DFT results

PBEsol (partly with r²SCAN force constants) + T-matrix and Boltzmann transport predicts that W_Al in AlSb (defect conc. 1E20/cm3, q = +1, 2 unpaired e⁻, excl. free-carrier scattering) (remark: the same calculation in r2SCAN missed its lab check on dopants that give free carriers; the defect's scattering is probably a little low; leaves out scattering by the defect's spin or reorientation) has a phonon heat conductivity at a temperature of 200 K of 23.4 W/m-K, a phonon heat conductivity at a temperature of 400 K of 13.9 W/m-K and a phonon heat conductivity at a temperature of 600 K of 9.91 W/m-K.
PBEsol (partly with r²SCAN force constants) + T-matrix and Boltzmann transport gives Au_In in GaInO₄Zn (R3m) (direction-averaged, ordered cell, neutral charge state, n_def = 1×10^20 cm^-3) (remark: the same calculation in r2SCAN missed its lab check; the real, disordered material conducts heat much less well) a phonon heat conductivity at a temperature of 200 K of 31.1 W/m-K, a phonon heat conductivity at a temperature of 400 K of 14.1 W/m-K and a phonon heat conductivity at a temperature of 600 K of 9.21 W/m-K.
HSE06 (partly with r²SCAN force constants) + T-matrix and Boltzmann transport gives Co_In in c-In₂O₃ (S₆-symmetric In site, q = +1, 1 unpaired electron(s), no free-carrier scattering, 1×10²⁰ cm⁻³) (remark: the same calculation in r2SCAN missed its lab check on dopants that give free carriers; the defect's scattering is probably a little low; leaves out scattering by the defect's spin or reorientation; the change in the bonds probably reaches beyond the atoms calculated) a phonon heat conductivity at a temperature of 200 K of 19.9 W/m-K, a phonon heat conductivity at a temperature of 400 K of 8.84 W/m-K and a phonon heat conductivity at a temperature of 600 K of 6.00 W/m-K.
r²SCAN + T-matrix and Boltzmann transport gives H_O in baddeleyite (O₂Zr) (orientation average for 1×10²⁰ defects per cm³ of charge -1 on 3-coordinated O sites, excluding phonon scattering by free carriers) (remark: this method missed its lab check on dopants that give free carriers; the defect's scattering is probably a little low; the change in the bonds probably reaches beyond the atoms calculated; the host's anharmonic force constants fit less well than usual; sensitive to a small gap between the defect's levels) a phonon heat conductivity at a temperature of 200 K of 13.5 W/m-K, a phonon heat conductivity at a temperature of 400 K of 7.13 W/m-K and a phonon heat conductivity at a temperature of 600 K of 5.09 W/m-K.
HSE06 (partly with r²SCAN force constants) + T-matrix and Boltzmann transport predicts that Nᵢ in 3C-CSi (defect conc. 1E20/cm3, q = +1, 2 unpaired e⁻, excl. free-carrier scattering) (remark: the same calculation in r2SCAN missed its lab check on dopants that give free carriers; the defect's scattering is probably a little low; leaves out scattering by the defect's spin or reorientation; may not be converged in the phonon mesh; from a small supercell, whose images affect the defect strongly) has a phonon heat conductivity at a temperature of 200 K of 397 W/m-K, a phonon heat conductivity at a temperature of 400 K of 208 W/m-K and a phonon heat conductivity at a temperature of 600 K of 146 W/m-K.
r²SCAN + T-matrix and Boltzmann transport gives Naᵢ in C (Fd3̄m) (1×10²⁰ cm⁻³ of defects in the -1 charge state, neglecting phonon-carrier scattering) (remark: this method missed its lab check on dopants that give free carriers) a phonon heat conductivity at a temperature of 200 K of 953 W/m-K, a phonon heat conductivity at a temperature of 400 K of 370 W/m-K and a phonon heat conductivity at a temperature of 600 K of 311 W/m-K.
HSE06 (partly with r²SCAN force constants) + T-matrix and Boltzmann transport gives Al on Si's site in β-Si3N4 (P63/m) (neutral, 1 unpaired electron, 1e20 defects/cm³, averaged over directions) (remark: the same calculation in r2SCAN missed its lab check; leaves out scattering by the defect's spin or reorientation; this method makes the pure crystal's conductivity far too high) a phonon heat conductivity at a temperature of 200 K of 184 W/m-K, a phonon heat conductivity at a temperature of 400 K of 92.1 W/m-K and a phonon heat conductivity at a temperature of 600 K of 62.0 W/m-K.